DFT results

GGA-PBE predicts that the (11-20) SnGe$_5$ surface (#156) (hydrogen-terminated film, 6.3 Å thick) has an ionisation energy of 4.67 eV. SCAN gives a sheet of 3R-MoSSe (2-layer) (remark: doubtful) an ionisation energy of 4.64 eV. GGA-PBE predicts that the (001) SnSi$_2$O$_6$ surface (#15) (film 10.2 angstroms in thickness) has an ionisation energy of 7.27 eV. HSE gives the (10-10) surface of Sn3SeTe2 (P-3m1) (15.1 Å film) an ionisation energy of 4.39 eV. PBE+D3(BJ) predicts that a sheet of WMo$_2$S$_6$ (#8) (2-layer) (remark: doubtful) has an ionisation energy of 5.29 eV. rSCAN gives the (110) zinc-blende SnC surface (hydrogen-terminated film, 8.9 Å thick) an ionisation energy of 4.70 eV. r2SCAN+rVV10 predicts that a sheet of Sb$_2$Se$_2$Te (#166) (1L) has an ionisation energy of 5.60 eV. GGA-PBEsol predicts that the (100) surface of Si3CGe2 (Imm2) (3.6 Å film) has an ionisation energy of 5.04 eV. GGA-PBE gives the (11-20) InGaAlAs$_3$ surface (#156) (film 4.1 angstroms in thickness) an ionisation energy of 5.23 eV. LDA predicts that the (11-20) Al$_2$PAs surface (#160) (film 3.9 angstroms in thickness) has an ionisation energy of 6.00 eV. GGA-PBE predicts that the (11-20) surface of K4SeTe (R-3m) (5.6 Å film) has an ionisation energy of 3.56 eV. r2SCAN+rVV10 predicts that the (10-10) cinnabar-type HgSe surface (film 9.8 angstroms in thickness) has an ionisation energy of 6.09 eV. When HgSe (F-43m) is measured, the ionisation energy is 5.8 eV (photoelectric threshold). HSE predicts that a sheet of SnPt$_3$S$_8$ (#164) (2-layer) has an ionisation energy of 6.38 eV. GGA-PBE gives the (110) surface of zinc-blende CdS (F-43m) (6.2 Å film) an ionisation energy of 5.89 eV. Experimentally, CdS (phase not stated) has an ionisation energy of 6.7 eV (single crystal, (110) face, 1x1 surface). LDA predicts that a (100) slab of anhydrite II (CaSO$_4$) (film 7.0 angstroms in thickness) has an ionisation energy of 7.78 eV. r2SCAN+D3(BJ) gives a sheet of Janus SnSSe (P3m1) (3 layers) (remark: doubtful) an ionisation energy of 5.99 eV. GGA-PBE predicts that the (010) CSi$_2$N$_4$ surface (#11) (film 6.9 angstroms in thickness) has an ionisation energy of 5.20 eV. GGA-PBEsol gives the (010) surface of InAl2P2As (Imm2) (12.0 Å film) an ionisation energy of 5.23 eV. GGA-PBEsol predicts that the (11-20) MgZnO$_2$ surface (#156) (film 9.8 angstroms in thickness) has an ionisation energy of 5.76 eV. GGA-PBEsol predicts that the (001) Li$_2$TiF$_6$ surface (#136) (film 18.1 angstroms in thickness) has an ionisation energy of 8.30 eV. GGA-PBE predicts that the (11-20) CdZnTe$_2$ surface (#160) (film 6.6 angstroms in thickness) has an ionisation energy of 5.13 eV. HSEsol gives the (11-20) surface of 2H-AgCoO2 (P63/mmc) (7.2 Å film) an ionisation energy of 5.95 eV. rev-vdW-DF2 predicts that a sheet of GeSb2Se2Te2 (R3m) (1 layer) (remark: doubtful) has an ionisation energy of 5.24 eV. PBEsol+D3(BJ) predicts that a sheet of InTe (#160) (2-layer) has an ionisation energy of 5.03 eV. r²SCAN predicts that the (11-20) WZ InP surface (film 4.1 angstroms in thickness) has an ionisation energy of 5.79 eV. As measured, InP (phase not stated) has an ionisation energy of 5.69 eV (photothreshold). LDA gives a sheet of CrSBr (#59) (2-layer) an ionisation energy of 5.72 eV. GGA-PBEsol predicts that the (11-20) surface of Hg2SeTe (R3m) (6.7 Å film) has an ionisation energy of 5.09 eV. GGA-PBEsol predicts that the (100) surface of KCdSb (P4/nmm) (9.6 Å film) has an ionisation energy of 3.21 eV. r²SCAN predicts that the (11-20) ScInAl$_2$N$_4$ surface (#156) (film 6.6 angstroms in thickness) has an ionisation energy of 4.98 eV. LDA predicts that a sheet of InSbSeTe$_2$ (#160) (2-layer) (remark: doubtful) has an ionisation energy of 4.74 eV. GGA-PBE predicts that a sheet of WMoS$_4$ (#12) (3-layer) has an ionisation energy of 5.24 eV. PBE+D3(BJ) predicts that a sheet of In$_2$TeSe (#8) (1L) (remark: doubtful) has an ionisation energy of 5.62 eV.